formula; symmetry; system; method; remark; substitution energy E_sub [eV]
B2InN3; P3m1; Sn_In defect (site 2 of 2), 1 in 8; LDA; doubtful: it includes the strain energy of another functional's geometry; 0.52
Al2B3P5; Cm; Zn_Al defect (site 1 of 2), 1 in 6; LDA; doubtful: it includes the strain energy of another functional's geometry; 0.37
Cd2SSe; R3m; P substituting for Se, 1 in 7; PET-OMat-S (machine-learned potential); -; 1.81
Hf3InN4; Pm-3m; Sc_Hf defect, 1 in 24; r2SCAN; doubtful; -1.26
CdS2SeZn2; P3m1; Al_Zn defect (next to 3 S and 1 Se), 1 in 8; PBE; doubtful: it includes the strain energy of another functional's geometry; 0.65
Al4CuPt; R-3m; Cd_Al defect (4-fold site), 1 in 16; r2SCAN; -; 1.26
Zr5Al2C3; R-3m; B substituting for C (site 1 of 2), 1 in 9; r2SCAN; -; 1.36
CoTe2; Pnnm; Cd substituting for Co, 1 in 8; r2SCAN; -; 0.60